Calculated properties

Crystal, System, Theory, Remark, ΔBE(In 3d) relative to the In mean in the defect-free film [eV]
amorphous InGaZnO4 (cooled at 270 K/ps), "In atom (neighbours O at 2.04, 2.08, 2.08 and 2.09 Å; nearest metal In at 3.12 Å; 2.55 Å from the defect) at interstitial H (charge +1; as a hydroxyl; nearest metals Zn at 2.4 Å, In at 2.6 Å, Ga at 2.6 Å, In at 2.8 Å and In at 2.9 Å)", r²SCAN ΔSCF, "not checked against measurements; a learned potential made the glass; without the cell's charged background, about 0.2 eV higher per unit of positive charge", 0.48